Q: What does r2SCAN and r2SCAN+rVV10 give for CdSe (space group P63mc)?
A: The wavenumber of the highest-lying longitudinal polar phonon is 206 cm-1.
In the lab, CdSe (wurtzite, P63mc) shows a zone-centre LO phonon of 211 cm⁻¹ (single crystal, A1).

Task: estimate the r2SCAN and r2SCAN+rVV10 result for SrMg2Sb2 (space group P-3m1).
Answer: wavenumber of the highest-lying longitudinal polar phonon 265 cm-1

Task: estimate the r²SCAN result for Ba2BiSbO6 (space group R-3).
Answer: wavenumber of the highest-lying longitudinal polar phonon 649 cm-1

Q: What does r2SCAN and r2SCAN+rVV10 give for WMoSe4 (space group Cmm2)?
A: The wavenumber of the highest-lying longitudinal polar phonon is 343 cm-1.

Task: estimate the r2SCAN+U and HSE06 result for NiMnO2(OH) (space group Cmc21).
Answer: wavenumber of the highest-lying longitudinal polar phonon 3030 cm-1

Q: What does r²SCAN give for LiMg4Os2H13 (space group P63/mmc)?
A: The wavenumber of the highest-lying longitudinal polar phonon is 2099 cm-1.

Q: What does r2SCAN+U and HSE06 give for Cs2Ni(NO3)4 (space group P-1)?
A: The wavenumber of the highest-lying longitudinal polar phonon is 1565 cm-1.

Q: What does r2SCAN+U and HSE06 give for Li2MnP2O7 (space group P21/c)?
A: The wavenumber of the highest-lying longitudinal polar phonon is 1225 cm-1.